Q: What does HSE06 with spin–orbit coupling give for conduction electrons in Zn₃Se₂S [Cc, No. 9]?
A: The thermopower S with 1e+18 carriers/cm³ at 900 K is -402 μV/K, the thermopower S with 1e+19 carriers/cm³ at 900 K is -212 μV/K and the thermopower S with 1e+20 carriers/cm³ at 900 K is -73 μV/K.

Q: What does r²SCAN give for GdCuO₃ [R-3c, No. 167]?
A: The single-axis rms displacement u_rms (Gd, 0 K) is 0.034 Å, the single-axis rms displacement u_rms (Cu, 0 K) is 0.034 Å and the single-axis rms displacement u_rms (O, 0 K) is 0.061 Å.

Task: estimate the r2SCAN+rVV10 and r2SCAN result for C₅H₄MgN₂O₅ [P2₁, No. 4].
Answer: frequency of the strongest Raman-active phonon 3284 cm^-1, percent area of the most intense Raman band 8, differential Raman cross section per unit volume of the strongest line 66 ×10⁻⁹ per cm per sr, total Raman scattering efficiency S 850 ×10⁻⁹ per cm per sr and mean optical dielectric constant 2.71

Task: estimate the r²SCAN result for Ge(PO₄)F [Pnma, No. 62] (calculated at 600 K).
Answer: κL along a 4.4 W/(m K), phonon thermal conductivity along b 5.8 W/(m K) and κL,c 2.8 W/(m K)

Task: estimate the r2SCAN+U result for Ruddlesden-Popper dicalcium manganate [I4₁/acd, No. 142] (calculated at 300 K).
Answer: 50% quantile of the κL-weighted phonon frequency distribution 103 cm^-1 and 90% quantile of the κL-weighted phonon frequency distribution 453 cm^-1

Task: estimate the r²SCAN result for LiSiON [Pca2₁, No. 29].
Answer: low-frequency dielectric constant 7.1

Q: What does r²SCAN give for Sr₄RhNbO₈ [Cmmm, No. 65]?
A: The heat of formation is -2.79 eV/atom.

Task: estimate the r2SCAN+U result for FeAlO3 [Pna21].
Answer: dNN(Al–O) 1.75 Å and dNN(Fe–O) 1.87 Å

Q: What does r²SCAN give for BeGeN₂ [Pna2₁, No. 33] (remark: signs depend on the cell's orientation)?
A: The piezoelectric modulus e15 is -0.08 C/m², the piezoelectric modulus e24 is -0.05 C/m², the piezoelectric modulus e31 is -0.12 C/m², the piezoelectric modulus e32 is -0.20 C/m² and the piezoelectric modulus e33 is 0.28 C/m².

Task: estimate the r2SCAN+rVV10 result for RbNaS [P4/nmm, No. 129].
Answer: single-axis rms displacement u_rms (Rb, 0 K) 0.055 Å, single-axis rms displacement u_rms (Na, 0 K) 0.068 Å and single-axis rms displacement u_rms (S, 0 K) 0.060 Å

Q: What does r2SCAN+rVV10 give for VS₃ [P2₁/m, No. 11]?
A: The volume per atom is 17.8 Å3/atom.

Q: What does r2SCAN+U give for double perovskite Ca₂CoWO₆ (calculated at 300 K)?
A: The κL along a is 4.6 W/(m K), the phonon thermal conductivity along b is 4.3 W/(m K) and the κL,c is 4.8 W/(m K).

Q: What does PBEsol with spin–orbit coupling give for YPt5Al2 [I4/mmm]?
A: The plasma frequency along the a axis is 3.6 eV and the plasma energy along the c axis is 4.1 eV.

Task: estimate the r2SCAN+rVV10 result for 2H-molybdenum diselenide [P6₃/mmc, No. 194].
Answer: average phonon frequency of the Mo atoms 233 cm^-1 and average phonon frequency of the Se atoms 189 cm^-1

Task: estimate the r2SCAN+rVV10 result for Rb₂YBiSe₄ [P2/m, No. 10] (calculated at 600 K).
Answer: 50% quantile of the κL-weighted phonon frequency distribution 38 cm^-1 and 90% quantile of the κL-weighted phonon frequency distribution 100 cm^-1

Q: What does r²SCAN give for YIrSi₃ [I4mm, No. 107]?
A: The superconducting gap Δ is 0.063 meV, the London penetration length is 56 nm, the coherence length is 1600 nm, the Sommerfeld constant γ including the electron-phonon factor (1 + λ) is 4.0 mJ/(K² mol of formula units), the N(EF) for both spins is 0.24 per eV per atom and the Drude plasma frequency is 4.2 eV.

Task: estimate the r²SCAN result for Sr₆ScGa(BO₃)₆ [R-3, No. 148].
Answer: volume per atom 11.9 Å3/atom

Q: What does r²SCAN give for alpha-silver metavanadate [C2/c, No. 15]?
A: The ν of the strongest IR band is 661 cm^-1, the integrated intensity of the strongest infrared absorption band is 1790 km/mol, the total intensity of the IR-active modes is 4172 km/mol and the max. polar LO freq. is 944 cm^-1.

Task: estimate the r²SCAN result for LaSi₃N₅ [P2₁2₁2₁, No. 19].
Answer: largest component of the Pockels tensor 0.61 pm/V, largest product of the cubed refractive index and the Pockels coefficient 6.80 pm/V and maximum electro-optic figure of merit n³r/ε (ε along the field) 0.47 pm/V

Task: estimate the r2SCAN+rVV10 result for CoV₂S₆ [C2/m, No. 12] (calculated at 300 K) (remark: metallic, and in good metals electrons carry most of the heat; the lattice part leaves out scattering by electrons, so may be too high).
Answer: lattice heat conductivity 19 W/(m K), monoisotopic lattice thermal conductivity 19 W/(m K), lattice thermal conductivity of a polycrystal with 100 nm grains 10 W/(m K), thermal diffusivity α (lattice only) 8.9 mm²/s, constant-volume heat capacity 2.09 MJ/(m³ K) and heat-capacity-weighted anharmonic phonon linewidth as a percentage of frequency 0.79

Task: estimate the r2SCAN+rVV10 result for MnGaAlSe₄ [I-4, No. 82].
Answer: specific heat capacity at constant volume cV (T = 298 K) 0.346 kJ/(kg K)

Task: estimate the r2SCAN with spin–orbit coupling result for conduction electrons in Ca₂P₂Se₆ [P2₁/c, No. 14].
Answer: maximum PF/τ at 300 K 13 ×10¹⁰ W/(m K² s), maximum PF/τ at 600 K 24 ×10¹⁰ W/(m K² s) and maximum PF/τ at 900 K 28 ×10¹⁰ W/(m K² s)

Task: estimate the r2SCAN+U result for Sr₃Co₂O₅Cl₂ [Imm2, No. 44].
Answer: mean onsite force constant of the strontium atoms 106 N/m, mean onsite force constant of the cobalt atoms 235 N/m, mean onsite force constant of the oxygen atoms 146 N/m and mean onsite force constant of the chlorine atoms 60 N/m

Task: estimate the r2SCAN+U result for erbium chromite [Pnma, No. 62].
Answer: single-axis rms displacement u_rms (Er, 0 K) 0.030 Å, single-axis rms displacement u_rms (Cr, 0 K) 0.034 Å and single-axis rms displacement u_rms (O, 0 K) 0.052 Å